With TASK, we obtain for monoclinic SrCaCdS3 (C2/c) (fixed SrCaMgS3 cell) a computed band gap E_g of 3.9 eV. With r2SCAN, we obtain for Mg2CuGaSe4 (I-42m) a bulk modulus of 58 GPa. Calculations on IrNiSi2 (Pmm2) with PET-OMat-S (machine-learned potential) (remark: without LO-TO splitting) yield a highest-frequency Γ mode without LO–TO splitting of 379 cm-1. With r2SCAN, we obtain for MgCdPt2O6 (R3) (remark: doubtful) an average high-frequency dielectric constant of 9.383 and an isotropically averaged refractive index n(λ → ∞) of 3.063. With r2SCAN+SOC, we obtain for tetragonal tantalum monophosphide (I4_1md) ((001)-plane biaxial strain: -1.6%) a volume of 15 Å3/atom. Calculations on rhombohedral CaGeF6 (R-3) with r2SCAN yield a volume of 14 Å3/atom. With r2SCAN, we obtain for orthorhombic TaPt (Cmcm) a formation energy from the elements of -0.6 eV atom⁻¹. With PET-OMAD-S (machine-learned potential), we obtain for monoclinic LuAlTa2O8 (P2/m) a bulk modulus of 176 GPa. With PBEsol, we obtain for trigonal Ti3TaC2As2 (P3m1) (remark: without LO-TO splitting) a highest-frequency Γ mode without LO–TO splitting of 634 cm-1. With RPA@r2SCAN, we obtain for cubic NaLiS (F-43m) a formation energy from the elements of -1.4 eV atom⁻¹. With DD-RSH-CAM, we obtain for monoclinic Al4N3P (Cm) a computed smallest direct gap of 1.591 eV. Calculations on orthorhombic B5N3As2 (Imm2) with PET-OMAD-S (machine-learned potential) yield a volume of 9 Å3/atom.